First-principles data

When Y6As2PTe3 [C2/m] is calculated with r2SCAN+rVV10, the E_f is -1.8 eV/atom.
When NiMo6Se8 [P1] is calculated with r2SCAN, the E_f is -0.6 eV/atom.
When ZnPtTaO6 [P42nm] is calculated with r2SCAN, the E_f is -1.7 eV/atom.
We ran r2SCAN on GaTi3VSe8 [R3m] and found that its E_f is -1.2 eV/atom.
When Sc2PdZn [Fm-3m] is calculated with r2SCAN, the E_f is -0.6 eV/atom.
We ran r2SCAN on BaSrLa2Ir [P4/mmm] and found that its E_f is -0.3 eV/atom.
We ran r2SCAN on BaCu5Au7 [Imm2] and found that its E_f is -0.2 eV/atom.
We ran r2SCAN+U on Ce3BiO4Cl4 [Pmm2] and found that its E_f is -3.0 eV/atom.
We ran r2SCAN on Y2IrAgC [P4/mmm] and found that its E_f is -0.6 eV/atom.
We ran r2SCAN on Sc3Ge2 [R-3] and found that its E_f is -0.8 eV/atom.
We ran r2SCAN+U on CaCoTeO6 [Cc] and found that its E_f is -1.7 eV/atom.
When MoSb2O6 [P-1] is calculated with r2SCAN, the E_f is -1.7 eV/atom.